PBE0-D3(BJ) run on gaseous AuCl(NMe3) finished: R(Au-Cl), central atom-ligand = 2.226 Å, R(Au-N), central atom-ligand = 2.095 Å, IAO atomic charge at the Au centre = 0.33 e, Bader charge of the central Au atom = 0.27 e
ωB97X-D3(BJ) run on gaseous AuCl(NH3), name: amminechlorogold finished: r(Au-Cl) = 2.240 Å, r(Au-N) = 2.097 Å, Cl–Au–N interatomic angle = 180 °
ωB97X-D3(BJ) run on gaseous AuCl2, name: gold dichloride finished: r(Au-Cl) (center to ligand) = 2.197 Å, ∠Cl–Au–Cl = 180 °
PBE0-D3(BJ) run on gaseous AuCl(CO) finished: R(Au-Cl), central atom-ligand = 2.218 Å, R(Au-C), central atom-ligand = 1.876 Å, IAO atomic charge at the Au centre = 0.56 e, Bader charge of the central Au atom = 0.42 e
ωB97X-D3(BJ) run on gaseous AuCl(C2H4)⁻, doublet, anion of: chloro(ethylene)gold finished: r(Au-Cl) = 2.357 Å, shortest central atom–ligand distance d(Au–C) = 2.083 Å, longest Au–C distance from the central atom to a ligand = 2.883 Å, C2H4-Au-Cl angle = 162 degrees